{"compound": "hydroxylated α-cristobalite SiO2(101) (single silanols, 4.9 OH/nm²)", "system": "band of the bend of CH bonded to two C and Ru (mixed with the C-C stretch of CH bonded to two C and Ru; the 3rd highest in wavenumber of 5 such; 2 modes per cell) at the reacting site before the step O-Ru(C5H5)* + H2O + H2O → O-Ru(OH)* + CpH + H2O (earlier: RuCp2 binds at O-H and loses Cp as CpH), 1.6 nm² cell", "method": "r²SCAN+rVV10", "weight of the assigned motion in the band [%]": 79}